MgCp2 adsorbed on fluorinated wurtzite ZnO(10-10), with 11.9 F per nm² (coverage 0.75 per nm², reacted: split into MgC5H5 (on F and O) and C5H5 (on Zn), 5 Mg-C bonds opened) was studied in r2SCAN+rVV10 (remark: not checked against measurements; the surface is metastable, as it has a lower form; other products may be lower), where its reaction energy for chemisorption from the gas, with reaction at the surface (negative = exothermic) equals -2.64 eV.